DFT results

Within GGA-PBEsol, tetragonal HgAuY4 (space group P4/mmm) (lattice parameters set to Y4AuZn values) is found to have a C33 of 66.86 GPa, a C44 of 34.46 GPa, a VRH Poisson's ratio of 0.352, a v_L (polycrystal) of 3.382 km s⁻¹, a polycrystalline shear wave velocity of 1.615 km s⁻¹ and a θ_D^el of 184.0 K. hexagonal PdMn5 (space group P-62m) was studied in GGA-PBEsol, where its C33 equals 535.4 GPa, its C44 equals 132.3 GPa, its VRH Poisson's ratio equals 0.323, its v_L (polycrystal) equals 6.843 km s⁻¹, its polycrystalline shear wave velocity equals 3.499 km s⁻¹ and its θ_D^el equals 524.8 K. Within r²SCAN, tetragonal BiGaPd2Hf2 (space group P-4m2) is found to have a C33 of 189.1 GPa, a C44 of 63.86 GPa, a VRH Poisson's ratio of 0.316, a v_L (polycrystal) of 4.230 km s⁻¹, a polycrystalline shear wave velocity of 2.193 km s⁻¹ and a θ_D^el of 266.4 K. tetragonal CuSr5 (space group P4/mmm) was studied in GGA-PBEsol, where its C33 equals 26.28 GPa, its C44 equals 11.75 GPa, its VRH Poisson's ratio equals 0.266, its v_L (polycrystal) equals 2.922 km s⁻¹, its polycrystalline shear wave velocity equals 1.651 km s⁻¹ and its θ_D^el equals 157.4 K. tetragonal InPd6Mg (space group P4/mmm) was studied in GGA-PBEsol, where its C33 equals 190.4 GPa, its C44 equals 74.33 GPa, its VRH Poisson's ratio equals 0.373, its v_L (polycrystal) equals 4.578 km s⁻¹, its polycrystalline shear wave velocity equals 2.060 km s⁻¹ and its θ_D^el equals 278.8 K. Within HSE06, trigonal Al3Sc9SO2 (space group P-3m1) is found to have a C33 of 178.3 GPa, a C44 of 68.66 GPa, a VRH Poisson's ratio of 0.239, a v_L (polycrystal) of 7.401 km s⁻¹, a polycrystalline shear wave velocity of 4.332 km s⁻¹ and a θ_D^el of 544.4 K. Within HSE06, hexagonal ZnLaGe (space group P63/mmc) is found to have a C33 of 116.2 GPa, a C44 of 58.13 GPa, a VRH Poisson's ratio of 0.192, a v_L (polycrystal) of 4.821 km s⁻¹, a polycrystalline shear wave velocity of 2.977 km s⁻¹ and a θ_D^el of 342.5 K. Within r²SCAN, trigonal IrTa2O6 (space group P-3m1) is found to have a C33 of 390.2 GPa, a C44 of 101.0 GPa, a VRH Poisson's ratio of 0.343, a v_L (polycrystal) of 5.926 km s⁻¹, a polycrystalline shear wave velocity of 2.900 km s⁻¹ and a θ_D^el of 444.4 K. SrMg2Sb2O8 (space group P-3) was studied in GGA-PBEsol, where its C33 equals 92.33 GPa, its C44 equals 10.46 GPa, its VRH Poisson's ratio equals 0.389, its v_L (polycrystal) equals 4.908 km s⁻¹, its polycrystalline shear wave velocity equals 2.093 km s⁻¹ and its θ_D^el equals 272.5 K. Within GGA-PBEsol, tetragonal Ag4HfSc5 (space group P4/mmm) is found to have a C33 of 116.2 GPa, a C44 of 52.44 GPa, a VRH Poisson's ratio of 0.315, a v_L (polycrystal) of 4.459 km s⁻¹, a polycrystalline shear wave velocity of 2.317 km s⁻¹ and a θ_D^el of 284.9 K. hexagonal Bi2SnHf6 (space group P-62m) was studied in r²SCAN, where its C33 equals 161.3 GPa, its C44 equals 46.09 GPa, its VRH Poisson's ratio equals 0.351, its v_L (polycrystal) equals 3.588 km s⁻¹, its polycrystalline shear wave velocity equals 1.718 km s⁻¹ and its θ_D^el equals 202.9 K. tetragonal InCs2F5 (space group P4/mmm) was studied in GAM, where its C33 equals 78.06 GPa, its C44 equals 7.43 GPa, its VRH Poisson's ratio equals 0.286, its v_L (polycrystal) equals 2.802 km s⁻¹, its polycrystalline shear wave velocity equals 1.533 km s⁻¹ and its θ_D^el equals 174.2 K. tetragonal Al2AgLiSe4 (space group I-4) (lattice parameters set to LiAgGa2Se4 values) was studied in r²SCAN, where its C33 equals 60.80 GPa, its C44 equals 27.48 GPa, its VRH Poisson's ratio equals 0.316, its v_L (polycrystal) equals 4.171 km s⁻¹, its polycrystalline shear wave velocity equals 2.162 km s⁻¹ and its θ_D^el equals 249.4 K. Within HSE06, tetragonal ZnMgCaSi2 (space group I-4m2) is found to have a C33 of 139.8 GPa, a C44 of 40.54 GPa, a VRH Poisson's ratio of 0.245, a v_L (polycrystal) of 6.097 km s⁻¹, a polycrystalline shear wave velocity of 3.544 km s⁻¹ and a θ_D^el of 433.1 K. hexagonal Al2O3 (space group P63/mmc) was studied in HSE06, where its C33 equals 415.0 GPa, its C44 equals 152.0 GPa, its VRH Poisson's ratio equals 0.276, its v_L (polycrystal) equals 10.33 km s⁻¹, its polycrystalline shear wave velocity equals 5.750 km s⁻¹ and its θ_D^el equals 916.6 K. When Al2O3 (phase not stated) is measured, the Poisson's ratio is 0.27 (ceramic, 99.7 wt.% purity), the longitudinal speed of sound is 10.88 km/s (polycrystal, 194.65 K, ultrasonic) and the Debye temperature is 923 K. When Al2O3 (α, R-3c) is measured, the transverse speed of sound is 6.43 km/s (isotropic average). Within rev-vdW-DF2, trigonal Sn2TeS6 (space group P-31m) is found to have a C33 of 28.07 GPa, a C44 of 9.76 GPa and a VRH Poisson's ratio of 0.260.